First-principles data

[harmonic transition-state theory on optB88-vdW//rev-vdW-DF2] reaction cyclo[CH2CH2CH2CHCHCH]* → chd* + H* on Mo/Si-terminated tetragonal MoSi2(110), chd: 1,3-cyclohexadiene (remark: the same calculation in rev-vdW-DF2 missed its lab check on barriers): 200 °C forward rate constant, log10(k/s⁻¹) = 8.6, 300 °C forward rate constant, log10(k/s⁻¹) = 9.3, 400 °C forward rate constant, log10(k/s⁻¹) = 9.8, 300 °C reverse rate constant per site at unit coverages, log10(k/s⁻¹) = 7.2
[HSE] HfO2 in Pca21, Zr on Hf's site next to a vacancy of O, charge +1, spin 1/2, on the O site with 3 Hf at a mean 2.10 Å, about C1 symmetry, nucleus: O with 3 Hf at 2.13 to 2.27 Å and 1 Zr at 2.16 Å, 2.16 Å from the atom with the most spin (remark: the electron may be partly the host's own): oxygen-17 hyperfine interaction tensor eigenvalue closest to zero = -11.4 MHz, principal component of A(¹⁷O) with the second-largest magnitude = -11.4 MHz, ¹⁷O A-tensor eigenvalue of largest magnitude = -17.8 MHz, A_iso^core(¹⁷O) = 1.44 MHz
[PBEsol on HSE06 geometries] 3C-silicon carbide, Cu(Si), 3C polytype, charge +1, spin 1, about C3v symmetry, nucleus: Cu with 4 C at 2.00 to 2.03 Å, part of the defect and with the most spin (remark: not checked against measurements): C_Q(⁶³Cu) = -39.2 MHz
[optB88-vdW//rev-vdW-DF2] elementary step Co(NO)* + * → Co* + NO* on CoSi2(110) (Co/Si termination) (remark: the same calculation in rev-vdW-DF2 missed its lab check): E_a from the adsorbed reactant = 0.50 eV
[GGA-PBEsol] α-cristobalite SiO2(101) with a single-silanol density of 4.9 nm⁻², band of the O-H stretch of hydrogen-bonded OH bonded to Al and Si (one mode per cell) at the reacting site after the step O-SiMe3* + AlCl3 → O-AlCl2* + SiMe3Cl (earlier: SiMe3(NMe2) binds at O-H and loses NMe2 as HNMe2), 1.6 nm² cell (remark: not checked against measurements; the product may have lower forms): IR intensity per cell with the field normal to the surface = 0.0 km/mol
[HISS] Cu_i point defect near the interface of a-SiO2 on a-InGaZnO4, 0.2 Å into the amorphous InGaZnO4 from interface 2, bonded to 4 O at charge +3, bonded to 2 O at charge +1 (remark: one site in one model; shallow levels aren't counted): q(E_F = E_VBM), a-InGaZnO4 = 2 e, thermodynamically stable charge state for E_F at the a-InGaZnO4 CBM = 1 e
[PBEsol ΔSCF on r²SCAN+rVV10 geometries] clean Co(0001), F atom (bonded to W) of intact adsorbed WF6, coverage 1.19 per nm² (remark: not checked against measurements; partly dissociated, with a bond stretched by over 18%): BE(F 1s) + Φ(adsorbate-free surface) − BE(F 1s, F bonded to W in WF6 gas) = -4.38 eV
[B2GP-PLYP-D3(BJ)//ωB97X-D3(BJ)] gaseous V(SMe)4, name: tetrakis(methanethiolato)vanadium (remark: not checked against measurements; the double hybrid and the other functionals disagree): IE_v = 6.83 eV, IP_ad = 6.41 eV